formula & symmetry & system & functional & remark & result \\
\hline
fluorinated (111) face of bixbyite-structured In$_2$O$_3$ carrying 3.4 bridging fluorine atoms per square nanometer & - & Mo atom (in F5Mo; bonded to 5 F, and to O of the surface) of reacted MoF6 (split into F5MoO (with O from the slab, on In) and F (on In)), surface coverage 0.56 nm⁻² & r2SCAN on r2SCAN+rVV10 geometries & other products may be lower & net Bader charge of the molybdenum atom in the ground state 3.03 e \\
molybdenite (MoS$_2$) & P6$_3$/mmc & Se–vacancy defect pair ($\mathrm{Se_{S}}$–$\mathrm{v_{S}}$), 2H phase, at the experimental lattice parameters, q = 0 & DFT (r2SCAN) & - & q$_{Bader}$(Mo) for one atom 1.9 Å from the defect center 1.02 e; S Bader charge averaged over 2 atoms located 2.7 Å from the center of the defect -0.65 e; Mo QTAIM charge (single atom, 2.9 Å from the defect centre, lower-valued of 2 site types there) 1.10 e; partial charge q from Bader analysis of one Mo atom 2.9 Å away from the defect center, the higher in signed value of 2 types there 1.19 e; q$_{Bader}$(S) for one atom 3.5 Å from the defect center -0.62 e; q$_{Bader}$(S) for one atom 3.6 Å from the defect center -0.65 e \\
NiSi$_2$ & Fm$\bar{3}$m & migration of the Mo interstitial & DFT (r2SCAN) & - & Bader charge on Mo at the saddle point 0.12 e; m_Mo at the TS 0.98 μ_B; V$_{rel}$ (saddle point) 24.0 Å³; closest Mo-Si contact in the saddle-point configuration 2.32 Å; closest Mo-Ni contact in the saddle-point configuration 2.66 Å \\
hydroxylated monoclinic HfO2(001), with 7.6 bridging OH per nm² & - & Mo atom (in MoO2; bonded to 2 O, and to 3 O of the surface) of the adsorbed product of the step O-H* + O-MoO2Cl* → (O)2MoO2* + HCl (earlier: MoO2Cl2 binds at O-H and loses Cl as HCl), coverage 0.95 per nm² & r2SCAN on r2SCAN+rVV10 geometries & the product may have lower forms; less sure, as electrons probably drifted into a level that the hole pulls down & final-state Bader charge of Mo, including the core-hole charge 2.40 e; core-hole-induced increase in the adsorbate's Bader electron count (overestimates CT) 0.76 \\
excess Mo atom in non-crystalline Al$_3$O$_3$N & - & q = +1, ensemble mean over amorphous models, lowest-energy site in each & DFT (r2SCAN) & a learned potential made the glass & q$_{Bader}$(Mo) 0.73 e; total magnetization 3 μ_B \\
W2N & I41/amd & Mo migration by the interstitial mechanism & DFT (r2SCAN) & - & Bader charge on Mo at the saddle point -0.05 e; m_Mo at the TS 0 μ_B; V$_{rel}$ (saddle point) 25.1 Å³; closest Mo-N contact in the saddle-point configuration 2.28 Å; closest Mo-W contact in the saddle-point configuration 2.34 Å \\
pristine Mo(110) & - & surface Mo atom (bonded to H and 10 Mo, and to Si of the adsorbate; level with the adsorbate-free surface's top heavy atom; one of 3 alike) beside intact adsorbed SiH3Cl, surface coverage 0.89 nm⁻² & r2SCAN on r2SCAN+rVV10 geometries & at best metastable, as a reacted form is lower & net Bader charge of the molybdenum atom in the ground state 0.13 e; final-state Bader charge of Mo, including the core-hole charge -0.35 e \\